Simulation summary

| crystal | symmetry | method | remark | density of states N(E) averaged over approximately EF ± 0.2 eV [states/eV per atom] |
|---|---|---|---|---|
| Ba₂FeZnN | P4/mmm | r²SCAN+rVV10 | not the ground state; doubtful | 0.665 |